Computed values

NbBSe (R-3m), -0.75% uniaxial strain along [1-100]; r2SCAN+D3(BJ); density of states within about 0.2 eV of the Fermi level 0.211 states/eV per atom; energy relative to the unstrained cell 0.717 meV/atom; uniaxial stress, positive in tension -2.095 GPa
Al3PSb2 (I-4m2), at 3 GPa; DFT-PBEsol; volume 25.0 Å³ per atom
Na2AgCl3 (Immm), ε_biax = -1% in the (001) plane; DFT-HSE06 (remark: without LO-TO splitting); highest zone-center phonon 191 cm⁻¹
KNa2Au3C6 (C2/m); DFT-PBEsol; hole mass (harmonic mean over directions) 0.753 m_e; shear modulus (Hill average) 21.94 GPa; Young's modulus (Hill average) 56.66 GPa; highest zone-centre vibration of the computed cell 1992 cm⁻¹; energy of mixing from NaAuC2 and KAuC2 in the P4/mmm structure 15.12 meV/atom; Poisson's ratio (Hill average) 0.291
Al3Ni2 (Cmmm); DFT-r2SCAN; formation energy -0.54 eV per atom; vs lab value: Al3Ni2 (P-3m1): formation enthalpy = -67.5 kcal/mol (298 K)
NaLuAs2O6 (R3); DFT-r2SCAN (remark: without LO-TO splitting); highest zone-center phonon 793 cm⁻¹
Cd2HgSeTe2 (P3m1); DFT-PBEsol; theoretical band gap 0.00 eV
IrAgIn2 (Pmmm); DFT-PBEsol (remark: without LO-TO splitting); highest zone-center phonon 179 cm⁻¹
HfZrGe2O8 (I-4m2); DFT-HSE06; theoretical band gap 6.30 eV
Zr2IClBr4 (Pm); rev-vdW-DF2 (remark: doubtful: it includes the strain energy of another functional's geometry); energy of mixing from ZrIBr2 and ZrClBr2 in the Ama2 structure 2.974 meV/atom
Be2Al2Si2P5N (P1), ε_[100] = -3.6%, uniaxial; DFT-HSE06; theoretical band gap 1.34 eV
TaRh2Al (Fm-3m); PBEsol+DMFT; largest lasting moment of a d shell in the paramagnet 0.132 μB; largest instantaneous moment of a d shell 1.218 μB; mass enhancement of the quasiparticles 1.116
PbGeSi (C2/m); r2SCAN+rVV10; density of states within about 0.2 eV of the Fermi level 0.091 states/eV per atom
SnSi2Ge3N8 (Pm); DFT-r2SCAN (remark: doubtful: two programs disagree under PBEsol); formation energy -0.41 eV per atom
CaZn3SeTe3 (R3m), under an applied pressure of 6 GPa; DFT-PBEsol; lowest optical phonon at the zone centre (negative if imaginary) -25.56 cm⁻¹; mean electronic relative permittivity 7.493; long-wavelength refractive index (mean over directions) 2.737; birefringence (extraordinary less ordinary index) -0.152
Au2Ag2SnSb (I4mm); LAK (remark: doubtful: it includes the strain energy of another functional's geometry); formation energy 0.07 eV per atom
Mg2ZnSeTe2 (I-4m2); HISS; electron effective mass 0.19 electron masses
spinel titanium(IV) sulfide; DFT-PBEsol; formation energy -1.35 eV per atom; vs lab value: TiS2 (hexagonal, P-3m1): formation enthalpy = -407.1 kJ/mol (298 K)
LiLa2CuO2Se2 (P-4m2); r2SCAN+D3(BJ)-ATM; volume 18.2 Å³ per atom
AlIn3P2AsSb (P1), ε_[010] = -1%, uniaxial; DFT-PBEsol; volume 26.6 Å³ per atom
GaB4As5 (Cm); r2SCAN+D4+SOC; hole mass (harmonic mean over directions) 0.229 m_e
W3Ge (Pm-3n); DFT-HSE06; density of states within about 0.2 eV of the Fermi level 0.343 states/eV per atom
KAcPH (P4/nmm); DFT-HSE06; theoretical band gap 1.43 eV
Hf4IrAu (P4/mmm), +3% uniaxial strain along [001], other dimensions held; PET-OMat-S (machine-learned potential); energy relative to the unstrained cell 9.718 meV/atom; uniaxial stress, positive in tension 5.149 GPa
La2NiGe3 (Pmm2); PET-OMat-S (machine-learned potential); shear modulus (Hill average) 45.53 GPa; Young's modulus (Hill average) 114.0 GPa; Poisson's ratio (Hill average) 0.252; longitudinal speed of sound in a polycrystal 4.487 km/s; transverse speed of sound in a polycrystal 2.582 km/s; elastic Debye temperature 302.5 K
Y2Pt3CuAl2 (P3m1); PET-OMat-S (machine-learned potential); bulk modulus 112 GPa
WAg5 (R32); DFT-r2SCAN; formation energy 0.65 eV per atom
Mg2SnSiO6 (C2/m); DFT-r2SCAN (remark: doubtful); hole mass (harmonic mean over directions) 2.288 m_e
Au2ZrAl (P4/mmm); DFT-PBEsol; formation energy -0.54 eV per atom
YSc3C2 (R-3m); DFT-PBEsol; density of states within about 0.4 eV of the Fermi level 0.797 states/eV per atom; shear modulus (Hill average) 36.81 GPa; Young's modulus (Hill average) 94.89 GPa; elastic constant C11 182.0 GPa; elastic constant C12 60.65 GPa; elastic constant C13 25.86 GPa
CaAg2SnTe4 (I-42m); DFT-r2SCAN; hole mass (harmonic mean over directions) 0.400 m_e
B4P2AsSb (Pmm2), under an applied pressure of 15 GPa; DFT-r2SCAN; lowest optical phonon at the zone centre (negative if imaginary) 142.3 cm⁻¹; mean lattice thermal conductivity at 300 K 265.9 W/(m K); mean lattice thermal conductivity at 300 K with a single isotope of each element 327.7 W/(m K)